Computed values

TiMnTe4 [P-3m1], +1.5% shear strain between [11-20] and [0001] by HSE03 → computed E_g 0.0 eV
BeZn3S4 [I-42m] by r²SCAN → ε_∞ (isotropic average) 5.328, static refractive index n(0) averaged over directions 2.308, Δn (n_e − n_o) -0.007
Cu2ZnSnSe2Te2 [Fmm2] by PBEsol+D3(BJ) → D(E) averaged from about 0.2 eV below to about 0.2 eV above E_F 0.119 states/eV per atom
AgY2ScC [P4/mmm], fixed MgY2ScC cell by HSE06 → D(E) averaged from about 0.2 eV below to about 0.2 eV above E_F 0.894 states/eV per atom
Hg4SSe2Te [Cmmm] by PBEsol → D(E) averaged from about 0.2 eV below to about 0.2 eV above E_F 0.517 states/eV per atom, VRH shear modulus G 19.89 GPa, aggregate Young's modulus Y (VRH) 54.55 GPa, ν_VRH 0.371, polycrystalline longitudinal elastic wave velocity v_l 3.113 km/s, v_t (polycrystal) 1.408 km/s
AlPO4 [P2_1], +2.4% biaxial strain parallel to (001), zero out-of-plane strain by SOGGA → strain-induced change in total energy 0.659 meV per atom, half-trace of the in-plane stress tensor (compression negative) 0.528 GPa
CdZn3O4 [R3m], -0.8% biaxial strain in the (11-20) plane by PBEsol → volume 13 Å3/atom
La2CuAu [R-3m], fixed La2PtAu cell by LDA → computed E_g 0.0 eV
SrGaSb [P3m1] by PET-OMAD-S (machine-learned potential) → volume 28 Å3/atom
Pb2HgS3 [Cmcm] by r²SCAN → volume 25 Å3/atom
Mn4GaAl [Cmmm], -1.2% isotropic strain within the (001) plane by r2SCAN+rVV10 → D(E) averaged from about 0.2 eV below to about 0.2 eV above E_F 0.964 states/eV per atom, strain-induced change in total energy 4.809 meV per atom, half-trace of the in-plane stress tensor (compression negative) -6.022 GPa
Ti4BN3 [R-3m] by PBEsol → heat of formation -1.6 eV atom⁻¹